Simulation summary

Task: estimate the r2SCAN result for a neutral vacant Al site (Va_Al) (next to 8 Al and 4 Mo) in tetragonal Al5Mo2Ru (space group #123) (supercell of 32 atoms).
Answer: density of states within about 0.4 eV of the Fermi level 0.652 states/eV per atom

Task: estimate the rev-vdW-DF2 result for monoclinic CoPd2Se4 (space group #12).
Answer: density of states within about 0.4 eV of the Fermi level 0.633 states/eV per atom

Q: What does r2SCAN give for the tetragonal AsSc4Se4 (110) surface (space group #87) (film 12.0 angstroms in thickness)?
A: The surface energy is 0.93 J/m2.

Task: estimate the OFR2 result for the neutral Bi self-interstitial (Bi_i) in rhombohedral Bi2Ge3S6 (space group #160) (33 atoms per supercell, pure elements as reference) (remark: doubtful: it includes the strain energy of another functional's geometry).
Answer: formation energy 0.59 eV

Q: What does r2SCAN give for cubic Ga2O4Sr (space group #227)?
A: The formation energy is -2.23 eV/atom.

Task: estimate the r2SCAN+rVV10 result for a 2D sheet of rhombohedral PtS6Sn2 (space group #148) (2-layer-thick film).
Answer: computed smallest direct gap 2.169 eV

Task: estimate the r2SCAN result for a neutral vacant Ni site (Va_Ni) (site 2 of 4) in monoclinic Ir3Ni4PtSi8 (space group #6) (32 atoms per supercell, pure elements as reference).
Answer: formation energy 2.51 eV

Q: What does BEEF-vdW give for the (100) surface of NbNi8 (space group I4/mmm) (15.0 Å film)?
A: The density of states within about 0.2 eV of the Fermi level is 1.322 states/eV per atom, the spin polarisation near the Fermi level is -46.85 % and the largest spin moment on one atom is 0.593 μB.

Task: estimate the SG4 result for BaTeS3 (space group Pnma).
Answer: computed band gap 1.88 eV

Q: What does PBEsol+D3(BJ) give for a 2D sheet of rhombohedral InSbSeTe2 (space group #160) (2-layer-thick film) (remark: doubtful)?
A: The ionization energy is 4.28 eV.

Task: estimate the HLE17 result for Fe substituting for Ga (site 1 of 2) in InGa2AlAs4 (space group Pmm2) (1 in 8).
Answer: net spin moment of the cell 4.991 μB and largest spin moment on one atom 3.478 μB

Task: estimate the r2SCAN result for a neutral H interstitial in SnSb3 (space group Pmm2) (32-atom cell, Sn-rich).
Answer: formation energy 0.78 eV

Task: estimate the PBEsol result for the (110) surface of Mg3PtAu2 (space group P4/mmm) (9.0 Å film).
Answer: work function 4.13 eV

Q: What does LAK give for monoclinic AgInMgSe3 (space group #8) (remark: doubtful: it includes the strain energy of another functional's geometry)?
A: The formation energy is -0.86 eV/atom.

Q: What does r2SCAN give for the (100) surface of Au4Cu (space group I4/m) (12.8 Å film)?
A: The work function is 4.95 eV.

Q: What does PBEsol give for monoclinic AuI6Tl (space group #12)?
A: The transverse speed of sound in a polycrystal is 0.959 km/s and the elastic Debye temperature is 94.35 K.